Calculated properties

When GdFClI [R3m, No. 160] is calculated with HSE06+D3(BJ), the bulk modulus K is 36 GPa.

When FeGa2 [Fm-3m, No. 225] is calculated with PET-OMat-S (machine-learned potential) (remark: not the ground state), the bulk modulus K is 58 GPa.

We ran PET-OMat-S (machine-learned potential) on Nb3W2 [I4/mmm] and found that its bulk modulus K is 211 GPa.

When Ca2AuN [R3m, No. 160] is calculated with PBEsol, the bulk modulus K is 62 GPa.

We ran PBEsol on Sr2MnCdO2Se2 [Cm, No. 8] and found that its bulk modulus K is 58 GPa.

We ran HSE06 on W6PtAl [Pm-3, No. 200] and found that its bulk modulus K is 304 GPa.

When CaPdCuZn [R3m, No. 160] is calculated with PBEsol, the bulk modulus K is 57 GPa.

When PtAlSi [F-43m] is calculated with PBEsol, the bulk modulus K is 159 GPa.

We ran PBEsol on NbSi [Pnma, No. 62] and found that its bulk modulus K is 199 GPa.

When Mg2HgZnSeTe3 [Cm, No. 8] is calculated with PBEsol, the bulk modulus K is 42 GPa.

We ran PET-OMat-S+D3(BJ) (machine-learned potential) on MgHgZn3S5 [R3m] and found that its bulk modulus K is 67 GPa.

When Zr4Ti4SiGe3 [I4mm, No. 107] is calculated with PET-OMAD-S (machine-learned potential), the bulk modulus K is 119 GPa.

When LiYI4 [C2/m, No. 12] is calculated with rVV10, the bulk modulus K is 17 GPa.

When CuGa3P2Te2 [P-4m2] is calculated with PBEsol, the bulk modulus K is 69 GPa.

When ordered BeSe0.25S0.75 [I4mm, No. 107] is calculated with rVV10, the bulk modulus K is 32 GPa.

When Re2CoSn3 [Cmmm, No. 65] is calculated with PBEsol, the bulk modulus K is 165 GPa.